Calculated properties

formula  space group  method  remark  heat of formation [eV per atom]
PtNi2  P-3m1  DFT (LDA)  doubtful: it includes the strain energy of another functional's geometry  0.04